| Crystal | Case | Method | Remark | Result |
|---|---|---|---|---|
| amorphous InGaZnO4 of low density (5.53 g/cm³) | Zn atom (bonded to 4 O; 3.97 Å from the defect) at an O vacancy (charge 0; the missing O was bonded to 1 In, 2 Ga and 1 Zn; nearest metals Zn at 1.5 Å, Ga at 1.7 Å, Ga at 2.3 Å, In at 2.4 Å and Ga at 3.7 Å) | HSE06 on r2SCAN geometries | such values missed their lab check; a learned potential made the glass | quadrupole coupling C_Q of ⁶⁷Zn 24.8 MHz |
| amorphous In-Ga-Zn oxide (In:Ga:Zn = 1:1:4) | Zn atom (bonded to 4 O; 3.93 Å from the defect) at an O vacancy (charge 0; the missing O was bonded to 1 Ga and 2 Zn; nearest metals Ga at 1.5 Å, Zn at 1.7 Å, Zn at 1.7 Å, Zn at 3.4 Å and Zn at 3.4 Å) | LAK on r2SCAN geometries | such values missed their lab check; a learned potential made the glass | quadrupole coupling C_Q of ⁶⁷Zn -19.4 MHz |
| amorphous indium zinc oxide with an atomic In:Zn ratio of 1:1 | Zn atom (bonded to 4 O; to 5 O without the defect; 2.66 Å from the defect) at an O vacancy holding two H (charge +2; as one H on metal and a hydroxyl; the missing O was bonded to 4 In; nearest metals In at 1.9 Å, In at 2.2 Å, In at 2.3 Å, In at 2.3 Å and Zn at 3.5 Å) | DFT (r2SCAN) | such values missed their lab check; a learned potential made the glass | quadrupole coupling C_Q of ⁶⁷Zn -26.4 MHz; field-gradient asymmetry η 0.50 |
| In-Ga-Zn oxide (amorphous, 1:3:6 metal atomic ratio) | Zn atom (bonded to 5 O at 1.95 to 2.23 Å), quenched sample no. 2, free of defects | HSE06 on r2SCAN geometries | such values missed their lab check; a learned potential made the glass | quadrupole coupling C_Q of ⁶⁷Zn 15.3 MHz |
| amorphous In-Zn oxide (In:Zn = 1:3) | Zn atom (bonded to 3 O; to 4 O without the defect; 2.39 Å from the defect) at an O vacancy holding one H (charge +1; as H on metal; the missing O was bonded to 4 Zn; nearest metals Zn at 1.7 Å, Zn at 2.0 Å, Zn at 2.4 Å, Zn at 2.6 Å and Zn at 3.4 Å) | DFT (r2SCAN) | such values missed their lab check; a learned potential made the glass; includes a lasting rearrangement of the glass | quadrupole coupling C_Q of ⁶⁷Zn 49.8 MHz; field-gradient asymmetry η 0.09 |
| In-Ga-Zn oxide (amorphous, 4:2:3 metal atomic ratio) | Zn atom (bonded to 4 O; 3.23 Å from the defect) at an O vacancy holding one H (charge +1; as H on metal; the missing O was bonded to 2 In and 2 Ga; nearest metals Ga at 1.8 Å, Ga at 2.1 Å, In at 2.5 Å, In at 2.5 Å and Zn at 3.2 Å) | HSE06 on r2SCAN geometries | such values missed their lab check; a learned potential made the glass; the sign means little, as η is near 1 | quadrupole coupling C_Q of ⁶⁷Zn -33.1 MHz |
| amorphous gallium zinc oxide with an atomic Ga:Zn ratio of 1:5 | Zn atom (bonded to 4 O; 3.09 Å from the defect) at interstitial H (charge -1; as a hydroxyl; nearest metals Zn at 2.2 Å, Ga at 2.3 Å, Zn at 2.5 Å, Zn at 2.6 Å and Zn at 2.7 Å) | LAK on r2SCAN geometries | such values missed their lab check; a learned potential made the glass; metals trap two of the electrons, and in HSE06 such forms are almost never as stable as charge +1; includes a lasting rearrangement of the glass | quadrupole coupling C_Q of ⁶⁷Zn 13.2 MHz |
| amorphous In-Zn oxide (In:Zn = 1:5) | Zn atom (bonded to 5 O; 2.42 Å from the defect) at interstitial H (charge +1; as a hydroxyl; nearest metals Zn at 2.4 Å, Zn at 2.4 Å, Zn at 2.6 Å, Zn at 2.7 Å and Zn at 2.7 Å) | HSE06 on r2SCAN geometries | such values missed their lab check; a learned potential made the glass | quadrupole coupling C_Q of ⁶⁷Zn -12.9 MHz |